Simulation summary

compound & symmetry & method & result \\
\hline
Hf$_4$CAs$_2$N & P$\bar{3}$m1 & r2SCAN & colour CIELAB (L*) 74; colour CIELAB (a*) 2; colour CIELAB (b*) 3; colour CIELAB (C*) 4 \\
AcAg$_2$Zn$_3$ & P6/mmm & r2SCAN & wavelength (dip in reflectance) 560 nm; reflectance (dip in reflectance) 58 % \\
YMgAg6 & C2/m & r2SCAN & mean Bader basin volume (Y) 14.9 Å³; mean Bader basin volume (Mg) 6.3 Å³; mean Bader basin volume (Ag) 21.5 Å³ \\
FrNa$_5$P$_2$ & Immm & r²SCAN+rVV10 & electron mass (along a) 0.13 m_e; electron mass (along c) 0.13 m_e; electron mass (along b) 0.14 m_e \\